{"formula": "tetragonal Sr2TiMnO6", "sg": "P4/mmm", "case": "-1% uniaxial strain along [100]", "xc": "GGA-PBEsol", "remark": "not the ground state; doubtful", "DOS within ~0.2 eV of EF [states/eV per atom]": 0.091, "spin polarization near EF [%]": 73.78}
{"formula": "rock-salt GeC", "sg": "Fm-3m", "xc": "r²SCAN+D3(BJ)", "DOS within ~0.2 eV of EF [states/eV per atom]": 0.385, "⟨vF⟩ [10⁵ m/s]": 7.109}
{"formula": "tetragonal La2NiAlO6", "sg": "P4/mmm", "xc": "GGA-PBEsol", "DOS within ~0.2 eV of EF [states/eV per atom]": 0.100, "spin polarization near EF [%]": 1.36}
{"formula": "rhombohedral NbSi4CGe4", "sg": "R3m", "xc": "MS2", "DOS within ~0.2 eV of EF [states/eV per atom]": 0.377}
{"formula": "Ca2Ge", "sg": "P63/mmc", "case": "at 8 GPa", "xc": "DFT-LDA", "DOS within ~0.2 eV of EF [states/eV per atom]": 0.083}
{"formula": "B2 CoFe", "sg": "Pm-3m", "xc": "GGA-PBE", "DOS within ~0.2 eV of EF [states/eV per atom]": 0.719, "spin polarization near EF [%]": -61.57, "GH [GPa]": 92.08, "Hill-averaged Young's modulus [GPa]": 238.0, "elastic modulus C11 [GPa]": 264.4, "elastic modulus C12 [GPa]": 154.4}
{"formula": "tetragonal Al2Cu", "sg": "I4/mcm", "case": "at 9 GPa", "xc": "GGA-PBE", "DOS within ~0.2 eV of EF [states/eV per atom]": 0.325}
{"formula": "Nb2C", "sg": "P-3m1", "case": "+1% biaxial strain in the (0001) plane, other dimensions held", "xc": "GGA-PBE", "DOS within ~0.2 eV of EF [states/eV per atom]": 0.504, "E(ε) − E(0) [meV/atom]": 4.750, "average in-plane stress (σxx + σyy)/2 (tensile > 0) [GPa]": 5.148}